crystal	case	functional	remark	dissociation energy at 0 K [eV]
gas-phase dissociation AlMe2(NMe3)⁻ → AlMe2⁻ + NMe3	-	ωB97M-V//ωB97X-D3(BJ)	not checked against measurements	0.26
anion dissociation (InCl2(NC4H8)⁻ → InCl(NC4H8)⁻ + Cl, gas phase)	ligand: pyrrolidino	ωB97M-V//ωB97X-D3(BJ)	not checked against measurements	3.02
gas-phase reaction W(CO)2(N2)⁻ → W(CO)(N2)⁻ + CO	-	ωB97M-V//ωB97X-D3(BJ)	not checked against measurements; spin-contaminated	2.56
anion dissociation (RuOF3⁻ → RuF3⁻ + O, gas phase)	-	ωB97M-V//ωB97X-D3(BJ)	not checked against measurements; a ground state's spin is unsure	4.44
gas-phase dissociation Nb(NtBu)Cl3⁻ → NbCl3⁻ + NtBu	-	ωB97M-V//ωB97X-D3(BJ)	not checked against measurements	5.07
gas-phase dissociation TiCl4(OMe2)⁻ → TiCl3(OMe2)⁻ + Cl	-	ωB97M-V//ωB97X-D3(BJ)	not checked against measurements; far from the other functionals	4.24
SiH3O⁻ + ZnCl fragmentation channel of gas-phase ZnCl(OSiH3)⁻	-	ωB97M-V//ωB97X-D3(BJ)	not checked against measurements	2.21
dissociation of Hf(SiH3)Cl3⁻ into Hf(SiH3)Cl2 and Cl⁻ in the gas phase	-	ωB97M-V//ωB97X-D3(BJ)	not checked against measurements	3.24
anion dissociation (GeF(NH2)⁻ → Ge(NH2)⁻ + F, gas phase)	-	ωB97M-V//ωB97X-D3(BJ)	not checked against measurements	5.45
gas-phase release of a singly charged chlorine cation from InCl2(NiPr2)⁺ to form InCl(NiPr2)	-	ωB97M-V//ωB97X-D3(BJ)	not checked against measurements	9.26
gas-phase dissociation Ni(MeCp)(OH)⁻ → Ni(OH)⁻ + MeCp	-	ωB97M-V//ωB97X-D3(BJ)	not checked against measurements; the double hybrid and the other functionals disagree; a ground state's spin is unsure	3.39
the gas-phase dissociation SiF2Cl⁺ → SiFCl⁺ + F	-	ωB97M-V//ωB97X-D3(BJ)	not checked against measurements	6.07
anion dissociation (ZrHCl3⁻ → ZrHCl2⁻ + Cl, gas phase)	-	ωB97M-V//ωB97X-D3(BJ)	not checked against measurements; a ground state's spin is unsure	5.30
gas-phase dissociation LaCl2(SMe)⁺ (rearranged) → LaCl2⁺ + SMe	-	ωB97M-V//ωB97X-D3(BJ)	not checked against measurements	1.34
dissociation of SnHBr2⁻ into SnBr2 and H⁻ in the gas phase	-	ωB97M-V//ωB97X-D3(BJ)	not checked against measurements	3.65
the gas-phase dissociation EtSH⁻ (in loosely held pieces) → CH2SH + CH3⁻	parent molecule: ethanethiol	ωB97M-V//ωB97X-D3(BJ)	not checked against measurements; the ion is at best metastable	2.81